With LDA, we obtain for MgCd2HgSe4 in No. 121 ((001)-plane biaxial strain: +2.4%) a V/N of 27.3 Å³ per atom. With OFR2, we obtain for Ru2Ge in No. 189 an E_form of 0.08 eV atom⁻¹. Calculations on ReFeB2 in No. 38 with LDA yield an electronic DOS in a window of about ±0.2 eV centered on the Fermi energy of 0.735 states/eV per atom, an average electron speed at the Fermi level of 2.849 10⁵ m/s, a spin polarisation in the vicinity of the Fermi level of -41.92 % and a largest local magnetic moment (spin contribution) of 1.330 μB. Calculations on K2Cd2SSe2 in No. 12 with optB86b-vdW (remark: doubtful: it includes the strain energy of another functional's geometry) yield an E_form of -0.92 eV atom⁻¹. With LDA, we obtain for Sr2IrAgC in No. 123 a V/N of 21.5 Å³ per atom. With HSE06, we obtain for MgHfIrRh in F-43m (remark: without LO-TO splitting) a highest Γ-point phonon frequency of 307 cm⁻¹. Calculations on YHOSe in P21/m (-3% biaxial strain in the (001) plane) with PBEsol yield a frequency of the lowest Γ-point optical mode (negative values denote imaginary frequencies) of 89.48 cm⁻¹. Calculations on NiCu2Sn2 in No. 187 with HSE06 yield an E_form of -0.15 eV atom⁻¹. With vdW-DF-C09, we obtain for Ta3W in No. 71 a V/N of 17.2 Å³ per atom. Calculations on CuGeF6 in P-1 (-1.5% biaxial strain in the (001) plane) with PBEsol+DMFT yield a largest persistent d-electron local moment in the paramagnet of 0.972 μB and a largest instantaneous d-electron local moment of 0.988 μB. With WC, we obtain for BeZnS2 in No. 156 a V/N of 16.7 Å³ per atom. Calculations on PtNi3 in No. 166 (shear strain of +1.5% between the [1-100] and [0001] directions) with PBEsol+DMFT yield a largest persistent d-electron local moment in the paramagnet of 0.431 μB, a largest instantaneous d-electron local moment of 1.058 μB and a quasiparticle mass renormalisation of 2.528.